First-principles data

ZrTi2TaGe2 (P4mm, no. 99), Hf at the Ti position, substituted fraction x = 1/8
functional: rev-vdW-DF2
DOS near EF (about ±0.4 eV): 0.698 states/eV per atom